First-principles data

the reaction N2H4* → 2 NH2* on Mo(110) precovered with 1.7 PhEt per nm², 1.75 nm² cell, PhEt: ethylbenzene | harmonic transition-state theory on optB88-vdW//rev-vdW-DF2 (remark: the same calculation in rev-vdW-DF2 missed its lab check on clean surfaces' barriers; the search may have missed a lower arrangement of the layer) | log10 of the forward rate constant in s⁻¹ (200 °C) 11.2 | log10 of the forward rate constant in s⁻¹ (300 °C) 11.6 | log10 of the forward rate constant in s⁻¹ (400 °C) 11.9 | log10 of the backward rate constant in s⁻¹ (300 °C, per site at unit coverages) -14.3
Co(CO)2(NO)* → Co(CO)2* + NO* on Co/Si-terminated CoSi(100) | harmonic transition-state theory on optB88-vdW//rev-vdW-DF2 (remark: the same calculation in rev-vdW-DF2 missed its lab check on barriers; no saddle was found on the path) | log10 of the forward rate constant in s⁻¹ (200 °C) 11.1 | log10 of the forward rate constant in s⁻¹ (300 °C) 11.6 | log10 of the forward rate constant in s⁻¹ (400 °C) 12.0 | log10 of the backward rate constant in s⁻¹ (300 °C, per site at unit coverages) 10.9
reaction MoH2Cp2* → MoH2(Cp)* + (Cp)* on Mo/N-terminated β-Mo2N(001) | harmonic transition-state theory on optB88-vdW//rev-vdW-DF2 (remark: the same calculation in rev-vdW-DF2 missed its lab check on barriers; it probably has a faster way to split) | log10 of the forward rate constant in s⁻¹ (200 °C) 12.8 | log10 of the forward rate constant in s⁻¹ (300 °C) 12.9 | log10 of the forward rate constant in s⁻¹ (400 °C) 13.0 | log10 of the backward rate constant in s⁻¹ (300 °C, per site at unit coverages) 8.9 | log10 of the reaction probability per collision from the gas (300 °C) 0.0
the reaction SiH3N(C(CH3)(NCH3))(CH3)* → SiH2N(C(CH3)(NCH3))(CH3)* + H* on Ni/Si-terminated NiSi(111) | harmonic transition-state theory on optB88-vdW//rev-vdW-DF2 (remark: the same calculation in rev-vdW-DF2 missed its lab check on barriers; the barrier may be too low, as DFT didn't follow the whole path; it probably has a faster way to split) | log10 of the forward rate constant in s⁻¹ (200 °C) 12.3 | log10 of the forward rate constant in s⁻¹ (300 °C) 12.5 | log10 of the forward rate constant in s⁻¹ (400 °C) 12.6 | log10 of the backward rate constant in s⁻¹ (300 °C, per site at unit coverages) 5.4 | log10 of the reaction probability per collision from the gas (300 °C) 0.0
I elimination from adsorbed cyclo[CH(SiI2)CHCHCHCH] to adsorbed cyclo[CH(SiI)CHCHCHCH] plus adsorbed I on the Si-terminated CoSi2(111) surface | harmonic transition-state theory on r²SCAN+rVV10//rev-vdW-DF2 (remark: the same calculation in rev-vdW-DF2 missed its lab check on barriers; the saddle has no imaginary mode on a rigid slab) | log10 of the forward rate constant in s⁻¹ (200 °C) 12.0 | log10 of the forward rate constant in s⁻¹ (300 °C) 12.2 | log10 of the forward rate constant in s⁻¹ (400 °C) 12.3 | log10 of the backward rate constant in s⁻¹ (300 °C, per site at unit coverages) 8.3
the reaction TaH* → Ta* + H* on N-terminated ε-TaN(10-11) | harmonic transition-state theory on optB88-vdW//rev-vdW-DF2 (remark: the same calculation in rev-vdW-DF2 missed its lab check on barriers) | log10 of the forward rate constant in s⁻¹ (200 °C) 6.5 | log10 of the forward rate constant in s⁻¹ (300 °C) 7.7 | log10 of the forward rate constant in s⁻¹ (400 °C) 8.5 | log10 of the backward rate constant in s⁻¹ (300 °C, per site at unit coverages) 9.1
*CH3C(CH)NH2 → *CH3C(CH)NH + *H on the Al/Ni-terminated NiAl(110) facet | harmonic transition-state theory on r²SCAN+rVV10//rev-vdW-DF2 (remark: the same calculation in rev-vdW-DF2 missed its lab check on barriers) | log10 of the forward rate constant in s⁻¹ (200 °C) 8.5 | log10 of the forward rate constant in s⁻¹ (300 °C) 9.4 | log10 of the forward rate constant in s⁻¹ (400 °C) 10.1 | log10 of the backward rate constant in s⁻¹ (300 °C, per site at unit coverages) 4.0
cyclo[CH(O)CHCHCHCHCH]* → C6H6* + O* on Ir(111) | harmonic transition-state theory on optB88-vdW//rev-vdW-DF2 (remark: the same calculation in rev-vdW-DF2 missed its lab check on barriers) | log10 of the forward rate constant in s⁻¹ (200 °C) 0.3 | log10 of the forward rate constant in s⁻¹ (300 °C) 2.6 | log10 of the forward rate constant in s⁻¹ (400 °C) 4.2 | log10 of the backward rate constant in s⁻¹ (300 °C, per site at unit coverages) -2.1
elementary step SiH3N(CH3)2* + * → N(CH3)2* + SiH3* on tetragonal MoSi2(112) with Si termination | harmonic transition-state theory on rev-vdW-DF2 (remark: this method missed its lab check on barriers) | log10 of the forward rate constant in s⁻¹ (200 °C) 8.1 | log10 of the forward rate constant in s⁻¹ (300 °C) 8.9 | log10 of the forward rate constant in s⁻¹ (400 °C) 9.4 | log10 of the backward rate constant in s⁻¹ (300 °C, per site at unit coverages) 2.1 | log10 of the reaction probability per collision from the gas (300 °C) 0.0
reaction Ti(CH3CH(CH3)O)3N* → Ti(CH3CH(CH3)O)2N* + CH3CH(CH3)O* on N/Ti-terminated TiN(100) | harmonic transition-state theory on optB88-vdW//rev-vdW-DF2 (remark: the same calculation in rev-vdW-DF2 missed its lab check on barriers) | log10 of the forward rate constant in s⁻¹ (200 °C) 1.1 | log10 of the forward rate constant in s⁻¹ (300 °C) 3.2 | log10 of the forward rate constant in s⁻¹ (400 °C) 4.6 | log10 of the backward rate constant in s⁻¹ (300 °C, per site at unit coverages) 8.6
*BBB → *B2 + *B on the Al/Ir-terminated IrAl(110) facet | harmonic transition-state theory on rev-vdW-DF2 (remark: this method missed its lab check on barriers) | log10 of the forward rate constant in s⁻¹ (200 °C) 1.3 | log10 of the forward rate constant in s⁻¹ (300 °C) 3.3 | log10 of the forward rate constant in s⁻¹ (400 °C) 4.8 | log10 of the backward rate constant in s⁻¹ (300 °C, per site at unit coverages) 5.5
reaction H2* → 2 H* on Si-terminated MnP-type RhSi(011) (axes b < a < c) | harmonic transition-state theory on r²SCAN+rVV10//rev-vdW-DF2 (remark: the same calculation in rev-vdW-DF2 missed its lab check on barriers; DFT didn't follow the whole path) | log10 of the forward rate constant in s⁻¹ (200 °C) 9.3 | log10 of the forward rate constant in s⁻¹ (300 °C) 9.4 | log10 of the forward rate constant in s⁻¹ (400 °C) 9.5 | log10 of the backward rate constant in s⁻¹ (300 °C, per site at unit coverages) 6.7 | log10 of the reaction probability per collision from the gas (300 °C) -2.3